DFT results

1. Mg₂CoGa₈ (space group P4/mmm): r²SCAN reflectance (450 nm) 75 %, reflectance (550 nm) 77 %, reflectance (633 nm) 77 %, reflectance (650 nm) 76 %
2. YCu9In2 (space group R-3m): r²SCAN reflectance (450 nm) 62 %, reflectance (550 nm) 65 %, reflectance (633 nm) 67 %, reflectance (650 nm) 67 %
3. Ta₂GeB (space group P6₃/mmc): r²SCAN reflectance (450 nm) 49 %, reflectance (550 nm) 44 %, reflectance (633 nm) 49 %, reflectance (650 nm) 49 %
4. Y2MnAgC (space group P4/mmm): r²SCAN reflectance (450 nm) 40 %, reflectance (550 nm) 45 %, reflectance (633 nm) 37 %, reflectance (650 nm) 39 %
5. HfZrPd₄In₂ (space group P-6m2): r²SCAN reflectance (450 nm) 48 %, reflectance (550 nm) 46 %, reflectance (633 nm) 36 %, reflectance (650 nm) 33 %
6. half-Heusler MgAuSn: r²SCAN reflectance (450 nm) 39 %, reflectance (550 nm) 17 %, reflectance (633 nm) 62 %, reflectance (650 nm) 68 %
7. MgTa₂Ir₃ (space group P4/mmm): r²SCAN reflectance (450 nm) 55 %, reflectance (550 nm) 51 %, reflectance (633 nm) 51 %, reflectance (650 nm) 52 %
8. Pd₉AuTe₂ (space group P4/mmm): r²SCAN reflectance (450 nm) 61 %, reflectance (550 nm) 63 %, reflectance (633 nm) 68 %, reflectance (650 nm) 68 %
9. Y₃RhZn₈ (space group R3m): r²SCAN reflectance (450 nm) 50 %, reflectance (550 nm) 55 %, reflectance (633 nm) 55 %, reflectance (650 nm) 55 %
10. Ru₂WAl (space group P4/mmm): r²SCAN reflectance (450 nm) 52 %, reflectance (550 nm) 52 %, reflectance (633 nm) 56 %, reflectance (650 nm) 57 %
11. Ag₂ZnAl (space group Cm): r²SCAN reflectance (450 nm) 67 %, reflectance (550 nm) 66 %, reflectance (633 nm) 66 %, reflectance (650 nm) 65 %
12. NdPtSi (space group I41md): r²SCAN reflectance (450 nm) 34 %, reflectance (550 nm) 49 %, reflectance (633 nm) 54 %, reflectance (650 nm) 54 %
13. LaGaGe2 (space group P-3m1): r²SCAN reflectance (450 nm) 52 %, reflectance (550 nm) 46 %, reflectance (633 nm) 52 %, reflectance (650 nm) 53 %
14. Pd₅Pt₅In₂ (space group C2/m): r²SCAN reflectance (450 nm) 60 %, reflectance (550 nm) 64 %, reflectance (633 nm) 66 %, reflectance (650 nm) 67 %
15. HfTiCu (space group P4/mmm): r²SCAN reflectance (450 nm) 59 %, reflectance (550 nm) 60 %, reflectance (633 nm) 61 %, reflectance (650 nm) 60 %
16. Cd3In (space group Pm-3m): r²SCAN reflectance (450 nm) 89 %, reflectance (550 nm) 90 %, reflectance (633 nm) 91 %, reflectance (650 nm) 91 %
17. CaLaPtZn (space group Amm2): r²SCAN reflectance (450 nm) 44 %, reflectance (550 nm) 49 %, reflectance (633 nm) 64 %, reflectance (650 nm) 66 %
18. BaMgPd₂ (space group Pmmn): r²SCAN reflectance (450 nm) 39 %, reflectance (550 nm) 50 %, reflectance (633 nm) 52 %, reflectance (650 nm) 54 %
19. Ra₂Au (space group Pnnm): r²SCAN reflectance (450 nm) 69 %, reflectance (550 nm) 71 %, reflectance (633 nm) 62 %, reflectance (650 nm) 62 %
20. VCrB (space group Pnma): r²SCAN reflectance (450 nm) 54 %, reflectance (550 nm) 54 %, reflectance (633 nm) 57 %, reflectance (650 nm) 58 %
21. ZnGa2Al4 (space group P21/m): r²SCAN reflectance (450 nm) 91 %, reflectance (550 nm) 91 %, reflectance (633 nm) 91 %, reflectance (650 nm) 91 %
22. Pd₇AsP₂ (space group I4/mmm): r²SCAN reflectance (450 nm) 48 %, reflectance (550 nm) 54 %, reflectance (633 nm) 56 %, reflectance (650 nm) 56 %
23. Ca₄Au₅In (space group P4/mmm): r²SCAN reflectance (450 nm) 57 %, reflectance (550 nm) 60 %, reflectance (633 nm) 66 %, reflectance (650 nm) 68 %
24. Hf2WGa2 (space group P4/mbm): r²SCAN reflectance (450 nm) 45 %, reflectance (550 nm) 42 %, reflectance (633 nm) 38 %, reflectance (650 nm) 38 %
25. Sc₃SeS₃ (space group I4₁32): r²SCAN reflectance (450 nm) 30 %, reflectance (550 nm) 19 %, reflectance (633 nm) 18 %, reflectance (650 nm) 18 %
26. Ca₂NiZn₃Ga₄ (space group P-4m2): r²SCAN reflectance (450 nm) 53 %, reflectance (550 nm) 58 %, reflectance (633 nm) 68 %, reflectance (650 nm) 68 %
27. Ba₂AuGa₇ (space group P-4m2): r²SCAN reflectance (450 nm) 56 %, reflectance (550 nm) 59 %, reflectance (633 nm) 59 %, reflectance (650 nm) 59 %
28. Ni₂ZnGa₄ (space group R-3m): r²SCAN reflectance (450 nm) 55 %, reflectance (550 nm) 55 %, reflectance (633 nm) 63 %, reflectance (650 nm) 64 %
29. Zr₂Cu₃Zn₄ (space group Fmmm): r²SCAN reflectance (450 nm) 58 %, reflectance (550 nm) 62 %, reflectance (633 nm) 63 %, reflectance (650 nm) 62 %
30. Ti₅NbRh₄ (space group P4/mmm): r²SCAN reflectance (450 nm) 47 %, reflectance (550 nm) 48 %, reflectance (633 nm) 50 %, reflectance (650 nm) 52 %
31. LaRh₃SnB (space group Cmcm): r²SCAN reflectance (450 nm) 47 %, reflectance (550 nm) 49 %, reflectance (633 nm) 51 %, reflectance (650 nm) 50 %
32. Ti₃GaAl₂ (space group Cmmm): r²SCAN reflectance (450 nm) 49 %, reflectance (550 nm) 49 %, reflectance (633 nm) 49 %, reflectance (650 nm) 50 %